Computed values

compound & case & method & Bader charge of the reacting Co atom at the transition state [e] & Bader charge of the reacting Ti atom at the transition state [e] & Bader charge of the reacting Cl atom at the transition state [e] \\
\hline
adsorbate-free Co(0001) & reaction TiCl4 → TiCl3* + Cl* (dissociative adsorption), 0.84 nm² slab cell & r²SCAN+rVV10 & -0.01 & 1.60 & -0.61 \\